| compound | case | functional | remark | solution energy (taking up bixbyite In2O3 and giving off monoclinic HfO2) [eV per In] | change in the vacuum level difference across the slab relative to the undoped slab (surface closer to the dopants minus surface farther away) [eV] |
|---|---|---|---|---|---|
| a free-standing (101) film of 6 cation layers cut from tetragonal (P42/nmc) HfO2 | indexed on a 3.6 × 3.6 × 5.2 Å cell, bare, doped with 2 In for Hf and 1 O vacancy per 45 Å² cell, dopants in the outermost cation layer | r²SCAN+rVV10 | not checked against measurements; includes the doped film's leaving its phase | -0.554 | 2.04 |